Computed values

When the (0001) surface of Y₂RhSi₃ in P6₃/mmc (terminated by a half-occupied layer of Y, with Rh beneath) is calculated with r²SCAN, the avg. surface energy γ_s is 1.84 J/m^2 and the mean direction-averaged surface stress (tensile positive) is -0.2 N/m.
We ran r²SCAN on a dilute O solute on B's site in AlB2-type TiB2 in P6/mmm (remark: with a chemical potential of -1.55 eV for the replaced atom) and found that its enthalpy of solution from the pure element is 1.99 eV.